DFT results

Y4BSe3 in Cmmm, no. 65 | HSE | B_0: 80 GPa
(101)-oriented ordered Rb2S0.5Se0.5 surface in P4/mmm, no. 123, 18.0 Å film | HSE | computed E_g: 2.56 eV
La2Pd6B in R-3m, no. 166 | OFR2 | electronic density of states near the Fermi level (within about 0.4 eV): 0.315 states/eV per atom
Pd2Se3 in Cmcm, no. 63, two-dimensional crystal, 1 layer | evGW0@r²SCAN | computed lowest direct bandgap: 1.739 eV
CuInTe2 in I-42d, Co substituting for Cu, 1 in 8 | r²SCAN | mean distance between the dopant and its 4 nearest neighbours: 2.570 angstrom | volume change per atom: 0.498 %
ordered MgTe0.25S0.75 in Amm2, no. 38 | DD-r²SCANH | computed E_g: 3.86 eV
Mg3BN3 in P4/mmm, Au substituting for Mg (5-fold site), 1 in 24 | DD-r²SCANH | computed largest gap near E_F: 1.429 eV | computed E_gap (HOMO-LUMO): 0.000 eV | largest local spin magnetic moment μ_spin: 0.255 Bohr magnetons
Pt5PdCu6 in P2/m, no. 10 | MACE-MPA-0 (machine-learned potential) | lowest zone-centre optic mode frequency (negative when imaginary): 49.81 cm^-1
GaB4P5 in Imm2, no. 44, B-site Al (site 1 of 2), 1 in 12 | HSE | substitution energy: 0.41 eV
(11-20)-oriented Cd2Zn2S3Se surface in R3m, no. 160, 10.0 Å film | HISS | computed lowest direct bandgap: 3.103 eV
ZrSnS4 in Cm, sheet, 4 layers | rVV10 | EA: 6.47 eV
SrCaB4C4 in I422, no. 97 | LDA | hole effective mass (harmonic mean over directions): 0.485 mₑ